orthorhombic Ni$_3$Ta$_2$S$_8$ (Pbam), V$_{Ta}$ center / r2SCAN with HSE06 band edges (remark: further charges may be stable) / unpaired electron count at charge +1: 0.00 / unpaired electron count at charge 0: 3 / unpaired electron count at charge -1: 2
trigonal ScCuS$_2$ (P3m1), vanadium-for-scandium substitution / r2SCAN with HSE06 band edges / unpaired electron count at charge 0: 2 / unpaired electron count at charge -1: 3
YSc3Se6 (P21/m), Sc vacancy, site 2e at 0.17 0.25 0.6 / r2SCAN with HSE06 band edges (remark: further charges may be stable) / unpaired electron count at charge +1: 0.00 / unpaired electron count at charge -2: 1 / unpaired electron count at charge -3: 0.00
orthorhombic MgSiP$_2$ (Pna2$_1$), Si$_{P}$ center, site 4a at 0.1 0.15 0.4 / r2SCAN with HSE06 band edges / unpaired electron count at charge +1: 0.00 / unpaired electron count at charge 0: 1 / unpaired electron count at charge -1: 0.00
tetragonal ZnLaPO (P4/nmm), C$_{P}$ center / r2SCAN with HSE06 band edges (remark: further charges may be stable) / unpaired electron count at charge 0: 1 / unpaired electron count at charge -1: 0.00
orthorhombic BiB$_3$O$_6$ (Pca2$_1$), V$_{B}$ center, site 4a at 0.0 0.82 0.08 / r2SCAN with HSE06 band edges (remark: further charges may be stable) / unpaired electron count at charge +3: 0.00 / unpaired electron count at charge +1: 0.00 / unpaired electron count at charge 0: 1 / unpaired electron count at charge -1: 0.00 / unpaired electron count at charge -3: 0.00
cubic ZrOS, Nb$_{Zr}$ center / r2SCAN with HSE06 band edges / unpaired electron count at charge +1: 0.00 / unpaired electron count at charge 0: 1 / unpaired electron count at charge -1: 2
monoclinic Al$_2$Cs$_3$Sb$_3$ (P2$_1$/m), Sn$_{Sb}$ center, site 2e at 0.32 0.25 0.46 / r2SCAN+rVV10 with HSE06 band edges / unpaired electron count at charge +1: 0.00 / unpaired electron count at charge 0: 1 / unpaired electron count at charge -1: 0.00
zinc-blende CdTe (F-43m), Te$_{Cd}$ center / r2SCAN+rVV10 with HSE06 band edges / unpaired electron count at charge +2: 0.00 / unpaired electron count at charge +1: 1 / unpaired electron count at charge 0: 0.00 / unpaired electron count at charge -1: 1 / unpaired electron count at charge -2: 0.00
corundum-type Ta$_2$Mg$_4$O$_9$, Li$_{Mg}$ center, site 4d at 1/3 2/3 0.31 / r2SCAN with HSE06 band edges / unpaired electron count at charge +1: 0.00 / unpaired electron count at charge 0: 1 / unpaired electron count at charge -1: 0.00
trigonal Nb$_3$SBr$_7$ (P3m1), O$_{Br}$ center, site 3d at 0.83 0.17 0.73 / r2SCAN+rVV10 with HSE06 band edges / unpaired electron count at charge +1: 0.00 / unpaired electron count at charge 0: 1 / unpaired electron count at charge -1: 0.00
Ag2GaAlSe4 (I-4), Al vacancy / r2SCAN+rVV10 with HSE06 band edges / unpaired electron count at charge +2: 1 / unpaired electron count at charge +1: 0.00 / unpaired electron count at charge 0: 1 / unpaired electron count at charge -1: 2 / unpaired electron count at charge -2: 1 / unpaired electron count at charge -3: 0.00
rhombohedral Ga$_4$CdP$_4$S (R3m), V$_{Ga}$ center, site 3a at 0 0 0.59 / r2SCAN with HSE06 band edges (remark: further charges may be stable) / unpaired electron count at charge +1: 0.00 / unpaired electron count at charge 0: 1 / unpaired electron count at charge -1: 2 / unpaired electron count at charge -2: 1 / unpaired electron count at charge -3: 0.00
Si2(CN2)N2 (Aea2), Al on C's site / r2SCAN with HSE06 band edges / unpaired electron count at charge +2: 1 / unpaired electron count at charge +1: 2 / unpaired electron count at charge 0: 1 / unpaired electron count at charge -1: 0.00
tetragonal Ga$_3$AgAs$_2$Se$_2$ (P-4m2), Mn$_{Ga}$ center, site 2f at 0.5 0.5 0.26 / r2SCAN with HSE06 band edges / unpaired electron count at charge 0: 4 / unpaired electron count at charge -1: 5
orthorhombic Au$_2$O$_7$Se$_2$ (Pba2), Cl$_{O}$ center, site 2a at 0 0 0.69 / r2SCAN+rVV10 with HSE06 band edges / unpaired electron count at charge +1: 0.00 / unpaired electron count at charge 0: 1 / unpaired electron count at charge -1: 2